DFT-PBE predicts that AuVO2 (R-3m) has a mean distance to the nearest neighbour of 2.160 Å, a lattice constant a of 2.834 Å and a mean distance from the V site to its 6 nearest neighbours of 1.936 Å.
DFT-r2SCAN predicts that rock-salt YSb (Fm-3m) (on the lattice of YBi) has a mean distance to the nearest neighbour of 3.161 Å and a mean distance from the Sb site to its 6 nearest neighbours of 3.161 Å.
DFT-PBE gives W2MoN3 (Amm2) (+3% biaxial strain in the (010) plane, other dimensions held) a mean distance to the nearest neighbour of 2.228 Å, a shortest distance from N to its first shell of neighbours of 2.216 Å and a longest distance from N to its first shell of neighbours of 2.327 Å.
DFT-PBEsol predicts that Pb2ZrTiO6 (P4mm) (biaxially strained by +2.4% in the (110) plane, cell otherwise fixed) has a mean distance to the nearest neighbour of 2.071 Å, a shortest distance from Zr to its first shell of neighbours of 1.954 Å and a longest distance from Zr to its first shell of neighbours of 2.081 Å.
DFT-PBEsol predicts that Cr3Ge (Pm-3n) (lattice parameters set to Cr3Si values) has a mean distance to the nearest neighbour of 2.299 Å and a mean distance from the Ge site to its 12 nearest neighbours of 2.496 Å.
DFT-PBE gives Sr2HfTaO6 (P4/mmm) (+4.5% shear, axes [001] and [110]) a mean distance to the nearest neighbour of 2.203 Å, a shortest distance from O to its first shell of neighbours of 2.025 Å and a longest distance from O to its first shell of neighbours of 2.087 Å.
DFT-PBEsol gives YLuO3 (P3m1) (lattice parameters set to LaLuO3 values) a mean distance to the nearest neighbour of 2.288 Å and a mean distance from the Y site to its 7 nearest neighbours of 2.414 Å.
rev-vdW-DF2 gives Bi2CoAlO6 (Pmm2) (biaxially strained by -2.4% in the (001) plane, cell otherwise fixed) (remark: not the ground state) a mean distance to the nearest neighbour of 1.914 Å, a shortest distance from Bi to its first shell of neighbours of 2.266 Å and a longest distance from Bi to its first shell of neighbours of 2.317 Å.
DFT-r2SCAN predicts that CuBi (R-3m) (on the lattice of CuIn) has a mean distance to the nearest neighbour of 2.767 Å and a mean distance from the Bi site to its 12 nearest neighbours of 2.950 Å.
DFT-PBE gives a two-dimensional crystal of HfTaTe4 (biaxially strained in plane by +3%) a mean distance to the nearest neighbour of 2.853 Å, a height between the outermost atoms of 3.534 Å, a shortest distance from Hf to its first shell of neighbours of 2.897 Å and a longest distance from Hf to its first shell of neighbours of 2.901 Å.
DFT-PBEsol predicts that NbWIr6 (P-6m2) (+2% strain along [0001], no Poisson relaxation) has a mean distance to the nearest neighbour of 2.729 Å, a shortest distance from Ir to its first shell of neighbours of 2.703 Å and a longest distance from Ir to its first shell of neighbours of 2.799 Å.
DFT-PBE predicts that ScBi2FeO6 (R3) (+1% biaxial strain in the (0001) plane, other dimensions held) has a mean distance to the nearest neighbour of 2.073 Å, a shortest distance from Fe to its first shell of neighbours of 1.985 Å and a longest distance from Fe to its first shell of neighbours of 2.223 Å.
DFT-r2SCAN predicts that AgTlSe2 (I-4m2) (on the lattice of AgTlTe2) has a mean distance to the nearest neighbour of 2.913 Å and a mean distance from the Se site to its 2 nearest neighbours of 2.691 Å.
PBE+D3(BJ) gives W3TaS4Se4 (P-6m2) (on the lattice of W3VS4Se4) a mean distance to the nearest neighbour of 2.478 Å and a mean distance from the Ta site to its 6 nearest neighbours of 2.446 Å.
DFT-PBE predicts that NaAuBr3 (C2/m) (+2.25% shear, axes [001] and [010]) has a mean distance to the nearest neighbour of 2.586 Å, a shortest distance from Au to its first shell of neighbours of 2.477 Å and a longest distance from Au to its first shell of neighbours of 2.524 Å.
DFT-PBE gives ordered Cd0.25Zn0.75S (P3m1) (+4.5% shear, axes [0001] and [11-20]) a mean distance to the nearest neighbour of 2.376 Å, a shortest distance from Zn to its first shell of neighbours of 2.350 Å and a longest distance from Zn to its first shell of neighbours of 2.400 Å.